Simulation summary

WMoSi4 (space group C2/m), (100) surface, 7.9 Å film / DFT-PBE / vacuum work function: 4.5 eV
1T-RhTe2 (space group P-3m1), (11-20) surface, 9.8 Å film / DFT-r2SCAN / vacuum work function: 5.1 eV